Simulation summary

## Si (Fd-3m), interstitial F at the perfect screw dislocation, Burgers vector 1/2⟨110⟩, line along ⟨110⟩, core structure: glide set, reconstructed with a double period, one defect per 15.4 Å of line
r²SCAN results
distance from F to its nearest atom (at the core, charge +1): 1.86 Å
Löwdin charge of F (at the core, charge +1): -0.42 e
distance of its best site from the core's centre (charge +1): 0.4 Å
excess Voronoi volume of its best site in the clean core (charge +1): 2.9 %